| Compound | Symmetry | Case | measured | Functional | Result |
|---|---|---|---|---|---|
| NbO(PO4) | P21/c | - | - | DFT-r2SCAN | crystal density 3.31 g cm⁻³; energy above the convex hull of competing phases -40 meV atom⁻¹; cohesion energy 6.13 eV per atom |
| monoclinic Sc5Hf6N12 | C2/m | - | - | DFT-r2SCAN | magnetization M 0.00 μB/atom |
| tetragonal Y2Ta3Ge4 | P41212 | - | - | DFT-r2SCAN | formation energy from the elements -0.71 eV per atom |
| Tl2WO6 | P321 | - | - | r2SCAN+U | magnetization M 0.00 μB/atom |
| rhombohedral Sr7MgPt8F48 | R-3 | - | - | r2SCAN0 | calculated electronic band gap 6.04 eV |
| orthorhombic ZnGeN2 | Pca21 | - | - | DFT-r2SCAN | K_0 187 GPa |
| triclinic Be8(SeO5)(SeO4)7 | P1 | - | - | DFT-r2SCAN | crystal density 3.23 g cm⁻³; energy above the convex hull of competing phases 49 meV atom⁻¹; cohesion energy 4.30 eV per atom |
| orthorhombic Tl2TiO3 | Pnma | - | - | DFT-HSE06 | calculated direct band gap 2.87 eV; calculated band-gap energy (incl. SOC) 2.73 eV |
| scheelite-type CaMoO4 | I41/a | - | density = 4.23 g/cm³ (powellite, specific gravity of mineral) | r2SCAN+rVV10 | crystal density 4.34 g cm⁻³; energy above the convex hull of competing phases -207 meV atom⁻¹; cohesion energy 6.06 eV per atom |
| cubic Ni2ZnGa | Fm-3m | - | - | DFT-r2SCAN | crystal density 8.94 g cm⁻³; energy above the convex hull of competing phases 4 meV atom⁻¹; cohesion energy 3.72 eV per atom; N(E_F) 0.50 per eV per atom |
| hexagonal NaBeAs | P63/mmc | - | - | r2SCAN+rVV10 | K_0 49 GPa |
| LaLu(BO3)2 | Pmc21 | - | - | r2SCAN+U ΔSCF, scaled to measurement | estimated energy of the first Ce³⁺ 4f–5d absorption band 4.19 eV |
| triclinic Sc4Ir6Al17 | P1 | no spin | - | DFT-r2SCAN | crystal density 6.76 g cm⁻³; cohesion energy 5.26 eV per atom; N(E_F) 0.348 per eV per atom |
| PaNi5 | P6/mmm | (11-20) surface | - | DFT-r2SCAN | surface energy per unit area 2.17 J/m² |
| rhombohedral CuAmO2 | R-3m | - | - | DFT-HSE06 | calculated electronic band gap 2.23 eV |
| trigonal ZnGa11N12(10-10) slab | P31m | - | - | DFT-r2SCAN | work function φ 5.98 eV |
| tetragonal Th2TiC2Se2 | I4/mmm | - | - | DFT-r2SCAN | elastic shear modulus 68 GPa; Young's modulus 170 GPa |
| orthorhombic Ir2Ga | Pbam | - | - | DFT-r2SCAN | formation energy from the elements -0.27 eV per atom |
| tetragonal Li2PbGeS4 | I-42m | - | - | the study of doping limits (r2SCAN, against HSE06's band edges) | n-type doping limit below the conduction band minimum 1.03 eV |
| trigonal Hf2Ru5OsAl4(11-20) slab | P-3m1 | - | - | DFT-r2SCAN | r2SCAN molecular adsorption energy of N2 -1.24 eV |
| monoclinic CaZn(SO4)2 | C2/m | - | - | DFT-HSE06 | formation energy from the elements -1.89 eV per atom |
| rhombohedral Li2Zr5N6(0001) slab | R-3m | - | - | DFT-r2SCAN | work function φ 2.40 eV |
| orthorhombic Sc2RuPd(001) slab | Pmma | sites: 2 | - | RPA, on RPBE's structures | hydrogen adsorption energy in the random phase approximation -0.58 eV; CO adsorption energy (RPA) -0.88 eV; E_ads(H) − E_ads(CO) (RPA) 0.30 eV |
| Y6Ge17 | P63/mcm | - | - | DFT-r2SCAN | formation energy from the elements -0.41 eV per atom |